Simulation summary

crystal; method; remark; result
hexagonal CaAgAs(101̄0)/orthorhombic Y₃TaO₇(110) stack; r²SCAN+rVV10 with HSE06 band edges; -; valence-band offset (CaAgAs minus Y₃TaO₇) 4.07 eV
Fd-3m ZnAl2S4(110) on F-43m LiZnN(110); r²SCAN+rVV10 with HSE06 band edges; -; "valence-band offset (ZnAl₂S₄ minus LiZnN) -2.61 eV; conduction-band offset (ZnAl₂S₄ minus LiZnN) -1.09 eV"
orthorhombic AgCuS(010)/cubic RuS₂(100) stack; r²SCAN+rVV10 with HSE06 band edges; -; "valence-band offset (AgCuS minus RuS₂) 1.20 eV; conduction-band offset (AgCuS minus RuS₂) 0.58 eV"
F-43m BeTe(110) on I-42d CuInS2(110), fit 3; r²SCAN+rVV10 with dielectric-dependent hybrid r²SCAN band edges; this method missed its lab check; "valence-band offset (BeTe minus CuInS₂) 0.02 eV; conduction-band offset (BeTe minus CuInS₂) 1.59 eV"
orthorhombic Zn₂SnO₄(011) [spinel (111)]/chalcopyrite MgGeP₂(100) stack; r²SCAN+rVV10 with HSE06 band edges; -; "valence-band offset (Zn₂SnO₄ minus MgGeP₂) -1.04 eV; conduction-band offset (Zn₂SnO₄ minus MgGeP₂) -0.31 eV"
I41/a CaWO4(001) on P-3m1 Ag2BaS2(0001); r²SCAN+rVV10 with HSE06 band edges; -; "valence-band offset (CaWO₄ minus Ag₂BaS₂) -3.16 eV; conduction-band offset (CaWO₄ minus Ag₂BaS₂) 0.43 eV"
chalcopyrite CuAlTe₂(103)/tetragonal AgGaSe₂(103) stack; r²SCAN+rVV10; not checked against measurements; "valence-band offset (CuAlTe₂ minus AgGaSe₂) 0.68 eV; conduction-band offset (CuAlTe₂ minus AgGaSe₂) 1.43 eV"
kesterite-type Cu₂ZnGeTe₄(001)/orthorhombic MoO₃(100) stack; r²SCAN+rVV10 with HSE06 band edges; -; "valence-band offset (Cu₂ZnGeTe₄ minus MoO₃) 2.94 eV; conduction-band offset (Cu₂ZnGeTe₄ minus MoO₃) 0.13 eV"
F-43m CdSe(100) on F-43m InP(100), fit 2; HSE06; -; valence-band offset (CdSe minus InP) -0.16 eV
orthorhombic Sb₂S₃(100)/orthorhombic BaB₂Se₆(001) stack; r²SCAN+rVV10 with HSE06 band edges; -; "valence-band offset (Sb₂S₃ minus BaB₂Se₆) 0.25 eV; conduction-band offset (Sb₂S₃ minus BaB₂Se₆) -0.55 eV"
cubic MgRh₂O₄(110)/monoclinic ZrS₃(001) stack; r²SCAN+rVV10 with HSE06 band edges; -; "valence-band offset (MgRh₂O₄ minus ZrS₃) 0.44 eV; conduction-band offset (MgRh₂O₄ minus ZrS₃) 1.59 eV"
cubic Ge(110)/hexagonal Si₃N₄(101̄0) stack; r²SCAN+rVV10 with HSE06 band edges; -; "valence-band offset (Ge minus Si₃N₄) 2.14 eV; conduction-band offset (Ge minus Si₃N₄) -2.98 eV"
monoclinic Bi₂O₃(010)/hexagonal InGaO₃(0001) stack; r²SCAN+rVV10 with HSE06 band edges; -; valence-band offset (Bi₂O₃ minus InGaO₃) 1.97 eV
C54 RuAl₂(001)/orthorhombic GeSe(100) stack; r²SCAN+rVV10 with HSE06 band edges; -; "valence-band offset (RuAl₂ minus GeSe) 0.88 eV; conduction-band offset (RuAl₂ minus GeSe) 0.14 eV"
Cmcm Gd3NbO7(010) on R-3m KPrO2(10-14); r²SCAN+rVV10 with HSE06 band edges; 4f levels left out; "valence-band offset (Gd₃NbO₇ minus KPrO₂) -0.14 eV; conduction-band offset (Gd₃NbO₇ minus KPrO₂) -0.91 eV"
orthorhombic MoO₃(100)/tetragonal MgAs₄(100) stack; r²SCAN+rVV10 with HSE06 band edges; -; "valence-band offset (MoO₃ minus MgAs₄) -2.19 eV; conduction-band offset (MoO₃ minus MgAs₄) -0.39 eV"
F-43m ZnTe(110) on Imma NiFe2O4(100) [spinel (110)]; r²SCAN+rVV10 with HSE06 band edges; -; "valence-band offset (ZnTe minus NiFe₂O₄) 1.22 eV; conduction-band offset (ZnTe minus NiFe₂O₄) 0.74 eV"
orthorhombic LaAsTe(100)/hexagonal CuI(101̄0) stack; r²SCAN+rVV10 with HSE06 band edges; -; "valence-band offset (LaAsTe minus CuI) 1.34 eV; conduction-band offset (LaAsTe minus CuI) -0.80 eV"
cubic Ge(110)/orthorhombic SrH₂(100) stack; r²SCAN+rVV10 with HSE06 band edges; -; "valence-band offset (Ge minus SrH₂) 1.55 eV; conduction-band offset (Ge minus SrH₂) -1.98 eV"
hexagonal WS₂(0001)/rhombohedral LaAlO₃(0001) stack; r²SCAN+rVV10 with HSE06 band edges; -; "valence-band offset (WS₂ minus LaAlO₃) 1.79 eV; conduction-band offset (WS₂ minus LaAlO₃) -1.95 eV"
orthorhombic GeSe(001)/cubic AgCl(110) stack; r²SCAN+rVV10 with HSE06 band edges; -; "valence-band offset (GeSe minus AgCl) 0.96 eV; conduction-band offset (GeSe minus AgCl) -0.07 eV"
Fm-3m Cs2PtCl6(111) on R-3m BaGeF6(11-20); r²SCAN+rVV10 with HSE06 band edges; -; "valence-band offset (Cs₂PtCl₆ minus BaGeF₆) 3.01 eV; conduction-band offset (Cs₂PtCl₆ minus BaGeF₆) -2.39 eV"
hexagonal BaNiO₃(112̄0)/NaCl-type NaH(100) stack; r²SCAN+rVV10 with HSE06 band edges; -; "valence-band offset (BaNiO₃ minus NaH) -1.71 eV; conduction-band offset (BaNiO₃ minus NaH) -3.41 eV"
R-3c RhF3(10-14) on F-43m CdS(110); r²SCAN+rVV10 with HSE06 band edges; -; "valence-band offset (RhF₃ minus CdS) -0.93 eV; conduction-band offset (RhF₃ minus CdS) 0.16 eV"